crystal  space group  case  functional  remark  result  expt.
HfMo₂Si₂C₅  P3m1  -  LDA  -  density of states within about 0.2 eV of the Fermi energy 0.228 states/eV per atom  -
Mn₂CoAl  F4̄3m  +1.5% (110) biaxial strain, out-of-plane dimension fixed  r²SCAN  -  magnetization M 2.0 Bohr magnetons per atom  unstrained Mn2CoAl (inverse Heusler, F-43m): saturation moment per atom = 0.5 μB
Ba₂ZrPdO₆  Fm3̄m  -  PBEsol  doubtful  harmonic average of the effective mass of holes over crystal directions 2.363 mₑ  -
CdSnO₂  Pmn2₁  -  PBEsol+D3  doubtful: it includes the strain energy of another functional's geometry  formation energy per atom -1.1 eV atom⁻¹  -
SrTiV₂O₈  P3̄m1  -  PBEsol  -  effective mass of electrons 1.03 mₑ  -
Lu₃IrO  R3̄c  -  PET-OMat-S (machine-learned potential)  -  average volume per atom 19 A^3/atom  -
VTiSi₄  F222  -1.5% (001) biaxial strain  PBEsol  -  calculated band-gap energy 0.0 eV  -
Ti₃C₂O  C2/m  -  r2SCAN+D3(BJ)-ATM  -  average volume per atom 10 A^3/atom  -
TiAu₃  Pmmn  -  PET-OMat-S (machine-learned potential)  -  formation energy per atom -0.4 eV atom⁻¹  -
TaPt₂Pd  Pmmn  +1.6% (001) biaxial strain, out-of-plane dimension fixed  PBEsol  -  density of states within about 0.2 eV of the Fermi energy 0.456 states/eV per atom; strain energy 14.60 meV/atom; average in-plane stress (tensile positive) 9.242 GPa  -
CoAg₆  R3̄m  -  MACE-MPA-0 (machine-learned potential)  -  GH 29.30 GPa; Hill-averaged Young's modulus 79.42 GPa; single-crystal elastic constant C11 149.3 GPa; single-crystal elastic constant C12 76.36 GPa; single-crystal elastic constant C13 56.13 GPa; single-crystal elastic constant C33 149.8 GPa  -
K4CuBr5  R3m  -  PET-MAD-S 1.6 (machine-learned potential)  -  formation energy per atom -1.6 eV atom⁻¹  -